{"formula": "NaPa3O8", "sg": "Pm-3m, cubic", "xc": "r2SCAN+rVV10", "density [g/cm^3]": 9.23, "decomposition energy ΔEd (compound minus competing phases) [meV/atom]": -119, "atomisation energy per atom [eV atom⁻¹]": 7.45}
{"formula": "BPH4", "sg": "Amm2, orthorhombic", "xc": "r2SCAN+rVV10", "density [g/cm^3]": 1.27, "atomisation energy per atom [eV atom⁻¹]": 3.37}
{"formula": "ThSc3PbBi3", "sg": "R3m", "xc": "PBEsol", "density [g/cm^3]": 8.94, "DOS at the Fermi level [per eV per atom]": 0.26}
{"formula": "K3Nb(O2)4", "sg": "I-42m, tetragonal", "xc": "r2SCAN", "density [g/cm^3]": 3.12, "decomposition energy ΔEd (compound minus competing phases) [meV/atom]": 95, "atomisation energy per atom [eV atom⁻¹]": 4.18}